When Mn₂Fe₅Co [P6̄m2, #187] is calculated with PBEsol, the C13 is 149.5 GPa, the C33 is 615.6 GPa, the C44 is 173.7 GPa, the Poisson's ratio (Hill) is 0.241, the aggregate compressional wave velocity VP is 7.661 km s⁻¹ and the isotropic aggregate VS is 4.474 km s⁻¹.

When FeCo₃Ni₂ [P3m1, #156] is calculated with PBEsol, the C13 is 120.0 GPa, the C33 is 421.0 GPa, the C44 is 70.04 GPa, the largest local spin magnetic moment μ_spin is 2.244 Bohr magnetons, the Poisson's ratio (Hill) is 0.316 and the aggregate compressional wave velocity VP is 6.055 km s⁻¹.

We ran PBEsol on Fe₄Pt₅Ni [P4/mmm, #123] and found that its C13 is 176.6 GPa, its C33 is 336.2 GPa, its C44 is 129.2 GPa, its largest local spin magnetic moment μ_spin is 2.901 Bohr magnetons, its Poisson's ratio (Hill) is 0.301 and its aggregate compressional wave velocity VP is 4.906 km s⁻¹.

When Ti₄CoAg [P4/mmm, #123] is calculated with PBEsol, the C13 is 113.6 GPa, the C33 is 180.8 GPa, the C44 is 81.42 GPa, the largest local spin magnetic moment μ_spin is 0.454 Bohr magnetons, the Poisson's ratio (Hill) is 0.307 and the aggregate compressional wave velocity VP is 5.850 km s⁻¹.

When Ag₂HgBr₄ (silver tetrabromomercurate) [I4̄2m, #121] is calculated with PBEsol, the C13 is 10.04 GPa, the C33 is 14.72 GPa, the C44 is 6.57 GPa, the Poisson's ratio (Hill) is 0.345, the aggregate compressional wave velocity VP is 1.650 km s⁻¹ and the isotropic aggregate VS is 0.803 km s⁻¹.

When Ba₂SrGa [P4/mmm, #123] is calculated with PBEsol, the C13 is 9.51 GPa, the C33 is 20.72 GPa, the C44 is 11.65 GPa, the Poisson's ratio (Hill) is 0.213, the aggregate compressional wave velocity VP is 2.717 km s⁻¹ and the isotropic aggregate VS is 1.641 km s⁻¹.

We ran PBEsol on Mo₂AlC [R3m, #160] and found that its C13 is 147.6 GPa, its C33 is 363.6 GPa, its C44 is 139.6 GPa, its Poisson's ratio (Hill) is 0.246, its aggregate compressional wave velocity VP is 7.129 km s⁻¹ and its isotropic aggregate VS is 4.137 km s⁻¹.

We ran PBEsol on Ti₂RhC [R3̄m, #166] and found that its C13 is 142.3 GPa, its C33 is 374.8 GPa, its C44 is 69.62 GPa, its Poisson's ratio (Hill) is 0.301, its aggregate compressional wave velocity VP is 6.942 km s⁻¹ and its isotropic aggregate VS is 3.701 km s⁻¹.

We ran PBEsol on CoPtNi₂Al₄ [P4mm, #99] and found that its C13 is 167.5 GPa, its C33 is 228.5 GPa, its C44 is 118.5 GPa, its largest local spin magnetic moment μ_spin is 0.440 Bohr magnetons, its Poisson's ratio (Hill) is 0.338 and its aggregate compressional wave velocity VP is 5.790 km s⁻¹.

We ran PBEsol on YSc₂N [R3̄m, #166] and found that its C13 is 27.63 GPa, its C33 is 135.9 GPa, its C44 is 20.78 GPa, its Poisson's ratio (Hill) is 0.286, its aggregate compressional wave velocity VP is 5.439 km s⁻¹ and its isotropic aggregate VS is 2.978 km s⁻¹.

We ran PBEsol on Fe₄CoGa₂ [R3̄m, #166] and found that its C13 is 89.30 GPa, its C33 is 343.6 GPa, its C44 is 76.30 GPa, its largest local spin magnetic moment μ_spin is 2.193 Bohr magnetons, its Poisson's ratio (Hill) is 0.286 and its aggregate compressional wave velocity VP is 5.651 km s⁻¹.

When ordered Cd₀.₂₅Zn₀.₇₅O [R3̄m, #166] is calculated with PBEsol, the C13 is 126.3 GPa, the C33 is 280.6 GPa, the C44 is 57.75 GPa and the Poisson's ratio (Hill) is 0.346.

When Cd₂Hg₂ZnS₅ [I4̄m2, #119] is calculated with PBEsol, the C13 is 57.04 GPa, the C33 is 79.97 GPa, the C44 is 27.39 GPa, the Poisson's ratio (Hill) is 0.365, the aggregate compressional wave velocity VP is 3.873 km s⁻¹ and the isotropic aggregate VS is 1.788 km s⁻¹.

We ran PBEsol on CrZn₄ [I4/m, #87] and found that its C13 is 75.43 GPa, its C33 is 150.2 GPa, its C44 is 52.94 GPa, its largest local spin magnetic moment μ_spin is 3.245 Bohr magnetons, its Poisson's ratio (Hill) is 0.346 and its aggregate compressional wave velocity VP is 4.388 km s⁻¹.

When LaAgOSe [P4/nmm, #129] is calculated with PBEsol, the C13 is 54.59 GPa, the C33 is 87.32 GPa, the C44 is 36.49 GPa, the Poisson's ratio (Hill) is 0.287, the aggregate compressional wave velocity VP is 4.169 km s⁻¹ and the isotropic aggregate VS is 2.277 km s⁻¹.

When Hf₃S₄Se₂ [P31m, #157] is calculated with rVV10, the C13 is 10.84 GPa, the C33 is 41.76 GPa, the C44 is 10.12 GPa and the Poisson's ratio (Hill) is 0.235.

We ran PBEsol on ZnAl4As4Se [R3m] and found that its C13 is 37.79 GPa, its C33 is 135.2 GPa, its C44 is 32.80 GPa, its Poisson's ratio (Hill) is 0.275, its aggregate compressional wave velocity VP is 5.457 km s⁻¹ and its isotropic aggregate VS is 3.041 km s⁻¹.

We ran LDA on Ca2HgI4 [R-3m] and found that its C13 is 9.58 GPa, its C33 is 21.28 GPa, its C44 is 7.58 GPa and its Poisson's ratio (Hill) is 0.270.

When FeNi₂ [P6̄2m, #189] is calculated with PBEsol, the C13 is 121.3 GPa, the C33 is 398.3 GPa, the C44 is 46.16 GPa, the largest local spin magnetic moment μ_spin is 2.657 Bohr magnetons, the Poisson's ratio (Hill) is 0.336 and the aggregate compressional wave velocity VP is 6.015 km s⁻¹.

We ran PBEsol on Hf₂CoNi₃Si₄ [P4̄m2, #115] and found that its C13 is 157.9 GPa, its C33 is 309.9 GPa, its C44 is 104.5 GPa, its largest local spin magnetic moment μ_spin is 0.320 Bohr magnetons and its Poisson's ratio (Hill) is 0.300.

When CuRhF6 [P-31c] is calculated with PBEsol, the C13 is 45.75 GPa, the C33 is 115.6 GPa, the C44 is 38.29 GPa, the largest local spin magnetic moment μ_spin is 0.773 Bohr magnetons and the Poisson's ratio (Hill) is 0.271.

When FePt₄Pd [P4/mmm, #123] is calculated with PBEsol, the C13 is 201.2 GPa, the C33 is 319.7 GPa, the C44 is 91.90 GPa, the largest local spin magnetic moment μ_spin is 2.949 Bohr magnetons, the Poisson's ratio (Hill) is 0.355 and the aggregate compressional wave velocity VP is 4.452 km s⁻¹.

When MoRu₂Si [P4/mmm, #123] is calculated with PBEsol, the C13 is 232.1 GPa, the C33 is 421.1 GPa, the C44 is 163.4 GPa, the Poisson's ratio (Hill) is 0.287, the aggregate compressional wave velocity VP is 6.961 km s⁻¹ and the isotropic aggregate VS is 3.804 km s⁻¹.

When Ba₃IrO₇ [P4/mbm, #127] is calculated with PBEsol, the C13 is 68.00 GPa, the C33 is 161.4 GPa, the C44 is 52.71 GPa, the largest local spin magnetic moment μ_spin is 0.411 Bohr magnetons and the Poisson's ratio (Hill) is 0.335.